First-principles data

Compound & Space group & Theory & Volume [Å³/atom] \\
\hline
Ba$_2$Ge$_5$Si$_3$O$_{18}$ & P-6 & r2SCAN+rVV10 & 13.4 \\
BaSnI & R-3m & r2SCAN+rVV10 & 42.3 \\
potassium hafnium fluoride KHfF$_5$ & P-1 & DFT (r2SCAN) & 15.6 \\
NaPb2LaSe4 & I4/mmm & hybrid DFT (HSE06) & 28.8 \\